DFT results

Calculations on the band of the torsion of CH3 bonded to Si (2 modes per cell) at the reacting site after the step O-H* + SiMe3(NMe2) → O-SiMe3* + HNMe2 on 4H-SiC(0001) surface with each topmost Si atom terminated by one OH group (1.0 nm² cell) with rev-vdW-DF2 (remark: an idealized termination; the product may have lower forms; less sure, as it couples to atoms that were held) yield a harmonic wavenumber (intensity-weighted mean) of 291 cm-1. Calculations on an O atom (bonded to 2 In and 1 Ga; 2.54 Å from the defect) at interstitial H (charge +1; as a hydroxyl; nearest metals In at 2.7 Å, In at 2.7 Å, Ga at 2.9 Å, In at 3.6 Å and Ga at 4.0 Å) in amorphous InGaZnO4 of low density (5.53 g/cm³) with r2SCAN (remark: such values missed their lab check; a learned potential made the glass) yield a quadrupole coupling C_Q of ¹⁷O of 4.35 MHz and a field-gradient asymmetry η of 0.58. With HSE06, we obtain for substitutional defect Mo_S in an unsupported 2H-WS2 sheet one monolayer thick (remark: not checked against measurements) a formation energy when neutral (from bcc Mo and α-S) of 5.30 eV. Calculations on t-phase (P42/nmc) Hf0.5Zr0.5O2 with Gd and Ce dopants on 12.5% and 6.25% of the cation sites and compensating vacancies on 3.12% of the O sublattice (stress-free, one quasi-random Hf13Zr13Gd4Ce2O62 cell) with HSE06 on r2SCAN+rVV10 geometries (remark: the same calculation in r2SCAN+rVV10 missed its lab check; the polar phase is strongly distorted; a more distorted form of the stress-free polar phase is lower; the tetragonal cell is distorted, and is tetragonal only on average; nearer to cubic than to tetragonal) yield an energy relative to the polar Pca21 phase of -30.5 meV per formula unit. Calculations on L1₁-ordered CuPt with HSE06 (remark: not checked against measurements) yield a ballistic conductance per area (across the (0001) plane) of 0.484 ×10¹⁵ S/m², a ballistic conductance per area (across the (10-10) plane) of 0.983 ×10¹⁵ S/m², a ballistic conductance per area (across the (11-20) plane) of 1.02 ×10¹⁵ S/m², a ballistic conductance per area (across the (10-11) plane) of 0.985 ×10¹⁵ S/m² and a ballistic conductance per area (mean over all planes) of 0.890 ×10¹⁵ S/m². With PBEsol ΔSCF on r2SCAN+rVV10 geometries, we obtain for a Cl atom (in Cl4Ta; bonded to Ta, and to 2 Ru of the surface) of reacted TaCl5 (split into Cl4Ta (on Al and Ru) and Cl (on Al and Ru)) on pristine RuAl(110) (coverage 1.00 per nm²) (remark: its lab check passed, but had no case like this; other products may be lower) a core-level Cl 2p3/2 binding energy (from the Fermi level, calibrated to one measured line) of 198.83 eV. With r2SCAN+rVV10 on rescaled r2SCAN geometries, we obtain for F bound to the Al vacancy in cubic AlOs (space group No. 221) (F next to 2 Al, one Os atom moved from its own site to a site of Al, including the vacancy's formation, F taken from HF with release of H2, removed Al referred to the pure element) (remark: not checked against measurements) a solution energy (without zero-point energy) of 3.88 eV and a solution energy (with zero-point energy from r2SCAN) of 3.80 eV. Calculations on a C atom (bonded to 3 H and In, and to Al of the surface) of intact adsorbed InMe3 on F-terminated amorphous Al2O3 (7.2 F nm⁻²) (coverage 0.90 per nm²) with r2SCAN+rVV10 (remark: one small patch, and a learned potential made the glass; the surface is metastable, as it has a lower form; at best metastable, as a reacted form is lower; a bond of the surface opens) yield a shortest bond length C-H of 1.09 Å, a longest bond length C-H of 1.10 Å, a bond length C-In of 2.52 Å, a bond length C-Al (to the surface) of 2.03 Å and a height above the adsorbate-free surface's top heavy atom of 0.6 Å.